Simulation summary

the gas-phase oxidative addition Cu(hfac) + H2 → CuH2(hfac), hfac: hexafluoroacetylacetonate by ωB97X-D3(BJ) -> Hirshfeld charge q_Cu in reactant 1 0.47 e, second-reactant H-H bond length for the bond that reacts 0.76 Å, MBO(H–H) for the reacting bond in the second reactant 1.00
gas-phase oxidative addition CuCp + H2 → CuH2Cp by ωB97X-D3(BJ) -> Hirshfeld charge q_Cu in reactant 1 0.42 e, second-reactant H-H bond length for the bond that reacts 0.76 Å, MBO(H–H) for the reacting bond in the second reactant 1.00